Within TASK, a Si vacancy near the interface of SiO2 on 4H-SiC(11-20) (4-fold C-coordinated site in 4H-SiC, 6.8 Å away from interface 2) (remark: one site in one model; the same calculation in HSE06 missed its lab check) is found to have a transition level above valence band of 4H-SiC (-1/-2) of 2.00 eV, a transition level above valence band of 4H-SiC (-2/-3) of 2.41 eV and a transition level above valence band of 4H-SiC (-3/-4) of 2.91 eV.